First-principles data

- NaTaO$_3$(001)–Ru(0001) interface: r2SCAN+rVV10 (remark: this method failed a lab check: a work of adhesion's change between two substrates) work of separation W$_{sep}$ 1.29 J m-2, effective work of adhesion min(W$_{sep}$, 2γ_metal) 1.29 J m-2, contact angle θ 127 degrees
- Pnma Ir2Si(001) on Fd-3m LaPt2(110): r2SCAN+rVV10 work of separation W$_{sep}$ 3.60 J m-2, smallest cross-interface atomic separation 2.51 angstrom, work function difference (Ir$_2$Si minus LaPt$_2$) 1.67 eV
- InGaN$_2$(100) [wurtzite (11-20)] grown on Si(110): r2SCAN+rVV10 work of separation W$_{sep}$ 2.48 J m-2, smallest cross-interface atomic separation 1.74 angstrom, interfacial dipole -1.05 eV
- NdSF(001) grown on trigonal Si$_3$N$_4$(10$\bar{1}$0): r2SCAN+rVV10 work of separation W$_{sep}$ 0.96 J m-2, smallest cross-interface atomic separation 2.22 angstrom, interfacial dipole -0.06 eV
- Mo$_2$C(111)–Ag(001) interface: r2SCAN+rVV10 work of separation W$_{sep}$ 2.48 J m-2, effective work of adhesion min(W$_{sep}$, 2γ_metal) 2.48 J m-2, contact angle θ 23 degrees, interfacial separation 1.36 angstrom
- Sr(10$\bar{1}$0) grown on hexagonal GaN(10$\bar{1}$0): r2SCAN+rVV10 (remark: this method failed a lab check: work of separation) work of separation W$_{sep}$ 1.83 J m-2
- ScPt(110) grown on CoPt(100): r2SCAN+rVV10 work of separation W$_{sep}$ 3.91 J m-2, smallest cross-interface atomic separation 2.59 angstrom, work function difference (ScPt minus CoPt) -1.03 eV
- cubic HfO$_2$(111) grown on Bi$_2$Se$_3$(0001): r2SCAN+rVV10 work of separation W$_{sep}$ 0.30 J m-2, smallest cross-interface atomic separation 3.10 angstrom, interfacial dipole 0.10 eV
- ZrSi(111) grown on Nb$_3$B$_4$(001): r2SCAN+rVV10 work of separation W$_{sep}$ 3.73 J m-2, smallest cross-interface atomic separation 2.42 angstrom, work function difference (ZrSi minus Nb$_3$B$_4$) 0.14 eV
- Sn(100) on HfSi2(111) (C49 structure): r2SCAN+rVV10 work of separation W$_{sep}$ 1.34 J m-2, effective work of adhesion min(W$_{sep}$, 2γ_metal) 1.19 J m-2, contact angle θ 0 degrees, interfacial separation 2.09 angstrom
- R-3 ScCl3(0001) on Fm-3m CaF2(111): r2SCAN+rVV10 work of separation W$_{sep}$ 0.25 J m-2, smallest cross-interface atomic separation 3.24 angstrom, interfacial dipole -0.16 eV
- Y$_2$O$_3$(110)–TiN(001) interface: r2SCAN+rVV10 (remark: this method failed a lab check: a work of adhesion's change between two substrates) work of separation W$_{sep}$ 1.17 J m-2, effective work of adhesion min(W$_{sep}$, 2γ_metal) 1.17 J m-2, contact angle θ 110 degrees